* Al2InB2As5(010) surface (space group Cm), d_slab = 3.8 Å: hybrid DFT (HSE06) mean nearest-neighbour (NN) spacing 2.176 Å, slab thickness between the outermost nuclei 3.397 Å, minimum distance between any two atoms 1.981 Å
* Rh2Mo(001) surface (space group Pnma), d_slab = 16.4 Å: DFT (r2SCAN) mean nearest-neighbour (NN) spacing 2.611 Å, slab thickness between the outermost nuclei 15.19 Å, minimum distance between any two atoms 2.536 Å